compound	space group	system	functional	remark	result	measured
wurtzite boron monophosphide	-	-	RPBE	doubtful: it includes the strain energy of another functional's geometry	ΔH_f -0.40 eV per atom	BP (cubic, F-43m): formation enthalpy = -115.5 kJ/mol (298 K)
Ag2FeNi3O8	R-3m	-	MACE-MPA-0 (machine-learned potential)	-	compression modulus 135 GPa	-
HfTiN2	C2/m	(010) surface, 13.9 Å film	DFT-LDA	-	electronic DOS in a window of about ±0.2 eV centered on the Fermi energy 0.404 states/eV per atom	-
Sc₈YGaN₁₀	P2/m	-	TPSS	doubtful: it includes the strain energy of another functional's geometry	ΔH_f -1.76 eV per atom	-